Within PBEsol on HSE06 geometries, B on Ga's site next to Mn on Ga's site in wurtzite GaN (P63mc) (charge 0, spin 2, about C1 symmetry, nucleus: Ga with 4 N at 1.93 to 1.99 Å, 3.12 Å from the atom with the most spin) (remark: the isotropic part lacks core polarization) is found to have an isotropic hyperfine parameter a(⁶⁹Ga) of 15.7 MHz and a Ga-69 dipolar hyperfine constant A$_{dip}$ (A∥ = A$_{iso}$ + 2A_dip) of 1.23 MHz.